First-principles data

Crystal; Symmetry; System; expt.; Method; Remark; Result
Ba3Ag2Sn2; C2/m; (010) surface plane, 12.4 Å thin film; -; HSE06; -; computed energy gap 0.00 eV
LaScIn; P4/nmm; Zn substituting for In, 1 in 8; -; SOGGA; doubtful: it includes the strain energy of another functional's geometry; substitutional energy 0.69 eV
Sr5V4O15; P-3m1; -; -; PBEsol; -; V/N 11.6 Å³ per atom
Cd2ZnS2Se; Cm; neutral selenium-site vacancy (site 2 of 2), supercell size: 24 atoms, reference: pure elements; -; WC; doubtful: it includes the strain energy of another functional's geometry; ΔEf 2.62 eV
Pb3Sn2S2Te3; Cm; -; -; PBEsol; -; compression modulus 50 GPa
Zr2TiSnTe8; P2/m; 2D sheet, thickness 1 layer; -; r2SCAN+D3(BJ); -; E_vac − EF 5.27 eV
YScPt2; Fm-3m; -; -; PBEsol; -; V/N 19.0 Å³ per atom
HfZr4Al; Amm2; -; -; PBEsol; -; "N(E) within ~0.4 eV of EF 0.939 states/eV per atom; mixing energy relative to Hf5Al and Zr5Al in the P-62m structure 0.371 meV/atom"
PtSSe; R-3m; 2D sheet, 2L; -; MS1; -; E_vac − E_VBM 6.33 eV
Ga2SeS; -; 2D sheet; -; PBEsol; -; EA 3.73 eV
Au3In; Pm-3m; neutral indium-site vacancy, 32-atom cell, Au-rich growth conditions; -; HSE06; doubtful: it includes the strain energy of another functional's geometry; ΔEf 0.18 eV
Lu4Rh7Ge6; Im-3m; -; a = 8.243 Å (U4Re7Si6 type); r²SCAN; -; lattice parameter a 8.258 Å
Hg2V2O7; C2/m; -; -; HSE06; -; median optical transition energy 6.870 eV
Ca2CuO3; Immm; (100) surface plane, 4.8 Å thin film; -; r²SCAN; -; "mean nearest-neighbour distance 1.986 Å; z_max − z_min of the slab's atomic positions 3.475 Å; smallest interatomic separation 1.892 Å"
HfSn2GeO8; Cm; neutral oxygen-site vacancy (site 7 of 8), supercell of 36 atoms; -; HSE06; -; "mean radial displacement of the defect's first coordination shell (positive outward) -0.031 Å; maximum atomic displacement in the host lattice 0.164 Å"
CsEuF3; Pm-3m; lanthanum on the europium site, substituted fraction x = 1/8; -; PET-OMat-S (machine-learned potential); -; substitutional energy 1.01 eV
In2Al4AsSb5; P1; zinc on the indium site (next to 1 As and 3 Sb), substituted fraction x = 1/4; -; r²SCAN; -; "lattice parameter a 4.277 Å; unit-cell edge length b 7.236 Å; c-axis lattice parameter 11.61 Å; mean dopant-site bond length (CN = 4) 2.628 Å; change in average atomic volume -2.060 %"
Ta2Pd3; I4/mmm; (110) surface plane, 7.9 Å thin film; -; HSE06; -; E_vac − EF 4.24 eV
Ag3Te2; P-42_1m; (001) surface plane, 20.5 Å thin film; -; HSE12; -; computed energy gap 0.00 eV
MgAu2F8; C2/m; oxygen on the fluorine site (site 1 of 3), substituted fraction x = 1/24; -; SevenNet-0 (machine-learned potential); doubtful: it includes the strain energy of another functional's geometry; substitutional energy 2.53 eV
KRhSe2; R-3m; (11-20) surface plane, 9.6 Å thin film; -; rev-vdW-DF2; doubtful: the gap is so narrow that the bands may be crossed or inverted; computed energy gap 0.10 eV
Ba2ZnIn; Fm-3m; (110) surface plane, 5.8 Å thin film; -; AM05; -; E_vac − EF 1.10 eV
TiVRuSn; F-43m; (110) surface, 6.7 Å film; -; HSE06; -; E_vac − EF 4.36 eV
Cd3Hg2Te5; Cm; phosphorus on the tellurium site (site 2 of 5), substituted fraction x = 1/15; -; PET-OMat-S (machine-learned potential); -; substitutional energy 1.10 eV